Simulation summary

Compound & Symmetry & Functional & Mixing energy relative to InGaP$_{2}$ and InGaAs$_{2}$ in the I$\bar{4}$2d structure [meV/atom] \\
\hline
In$_{2}$Ga$_{2}$AsP$_{3}$ & C2 & SCAN+rVV10 & 3.830 \\
InGaAsP & Cc & PET-OMAD-S (machine-learned potential) & 1.055 \\